Computed values

Compound & Symmetry & Case & Functional & Remark & Result \\
\hline
C & Fd-3m & under a constant hydrostatic tension of 2 GPa, in tension along [111], other stresses relaxed, stress and strain counted from the hydrostatic state & r2SCAN meta-GGA & - & Cauchy stress at 13.8% tensile strain 84.2 GPa; Cauchy stress at 15% tensile strain 68.2 GPa \\
gaseous GaCl(OH)⁺ & - & singlet, cation of: chloro(hydroxo)gallium & ωB97X-D3(BJ) & - & zero-point energy correction 0.390 eV \\
the second transition state in the aqueous cleavage of the Si-Si bond of Si(SiH3)2F-SiH3 (a cluster model of silicon) by HF & - & 3 further explicit waters, etchant at 1 mol/L, associative path; at this point: Si-Si breaks and H transfer & B3LYP-D4/C-PCM & the vibrations don't confirm a saddle & Si-Si bond distance (bond to the leaving group) 3.269 angstrom; magnitude of the imaginary vibrational frequency 24 cm⁻¹ \\
a-InGaZnO (In:Ga:Zn = 1:1:2) & - & Ga atom (bonded to 4 O; 3.60 Å from the defect) at an O vacancy holding one H (charge +1; as H on metal; the missing O was bonded to 1 In and 3 Zn; nearest metals Zn at 1.8 Å, In at 2.1 Å, Zn at 2.3 Å, Zn at 2.5 Å and Zn at 3.6 Å) & HSE06 on r²SCAN geometries & such values missed their lab check; a learned potential made the glass; the sign means little, as η is near 1 & ⁷¹Ga quadrupole coupling constant (C_Q) -17.9 MHz \\
OH-terminated amorphous SiO2 (4.1 OH nm⁻²) & - & band of the Si-O stretch of OH bonded to Si (mixed with the motion of the slab's own bonds; one mode per cell) at the reacting site after the step O-H* + (O)2HfCl2* → (O)3HfCl* + HCl (earlier: HfCl4 binds at O-H and loses Cl as HCl, then the grafted group loses Cl as HCl to another O-H), cell area 1.5 nm² & DFT (PBEsol) & not checked against measurements; one small patch, and a learned potential made the glass; the product may have lower forms; rough, from few k-points & IR intensity per cell summed over both in-plane directions 38 km/mol \\
gaseous OsH4⁻ & - & doublet, anion of: osmium tetrahydride & ωB97X-D3(BJ) & - & Hirshfeld charge on Os -0.33 e; least positive Hirshfeld partial charge among the hydrogen atoms -0.20 e; most positive H net atomic charge by Hirshfeld partitioning -0.14 e; Hirshfeld spin population ρ_spin(Os) 0.90; minimum Hirshfeld spin population on any H atom 0.01; highest H Hirshfeld spin population 0.04 \\
wurtzite Al0.75Sc0.25N with La on 8.33% of the cation sites & - & (0001) film at 0% biaxial strain, one quasi-random Al32Sc12La4N48 cell, uniform polarization reversal through the layered hexagonal structure & DFT-LDA & not checked against measurements & polarisation switching barrier 302.4 meV per formula unit; ΔE between final and initial polarization states, E_final − E_initial, with dopants kept on their original sites 22.8 meV per formula unit; spontaneous polarization P_s (half the switched charge along c) 110.1 μC/cm2 \\
pristine Cu(111) & - & reaction RuO4 → RuO4* (between the inhibitors) at a full inhibitor layer of aniline (bound by aniline → C6H6N* + ½ H2; 5.4 per nm²), less one molecule per cell,, 1.48 nm² supercell & optB88-vdW//r²SCAN+rVV10 & not checked against measurements; the top may be a constrained point on the way into the layer & apparent activation energy relative to the separated reactants 0.39 eV \\
the gas-phase dissociative electron attachment e⁻ + WOCl4(C2H4) → WOCl3(C2H4) + Cl⁻ & - & - & r²SCAN-D4//ωB97X-D3(BJ) & not checked against measurements & thermochemical threshold E_th(0 K) -0.66 eV \\
hexagonal Ru & P63/mmc, no. 194 & H atoms randomly occupying interstitial sites, 3.1 for every 100 atomic sites of the perfect crystal & DFT (PBEsol) & - & atomic RMSD from ideal lattice sites 0.02 angstrom; largest principal strain against the perfect crystal at equal volume (in any cell, uncertain by up to 2 points) 0.1 %; average interstitial–Ru coordination number 6 \\
L12 LaTl3 & Pm-3m & r2SCAN structure & r²SCAN+SOC & - & G/A (ballistic) across (001) 0.494 ×10¹⁵ S/m²; G/A (ballistic) across (110) 0.495 ×10¹⁵ S/m²; G/A (ballistic) across (111) 0.485 ×10¹⁵ S/m² \\
L12 Al3Zr & Pm-3m & - & PBEsol + Boltzmann transport with electron-phonon scattering & the same calculation in r2SCAN missed its lab check on Hall coefficients for a constant mean free path & low-field Hall coefficient R_0 at T = 295 K -1.26 ×10⁻¹⁰ m³/C; phonon-limited μ_H(295 K) 14 cm²/(V s) \\